First-principles data

ferroelectric Pca2_1 Hf0.5Zr0.5O2(001) film sandwiched between Ta-terminated TaN(111) electrodes under short-circuit conditions, 8 cation planes thick, ordered alloy, rock-salt TaN strained to fit the film, abrupt single-domain model, polarization counted from cubic fluorite, with 1/2 O removed for each outermost cation at its top interface, polarized toward the top interface, at the interface that the polarization points toward | r2SCAN+rVV10 (remark: not checked against measurements; an electrode reconstructed; the film reconstructed here) | areal density of contacts from the film's Hf to the electrode's Ta: 13.9 per nm² | shortest length of contacts from the film's Hf to the electrode's Ta: 2.89 Å | mean length of contacts from the film's Hf to the electrode's Ta: 3.20 Å